Computed values

BEEF-vdW gives PbGeO$_4$ (No. 14) (remark: doubtful: the cell and its end members may not have kept one structure) an E$_{mix}$ (ref. PbO$_2$ and GeO$_2$, both Pa$\bar{3}$) of -0.650 meV atom⁻¹.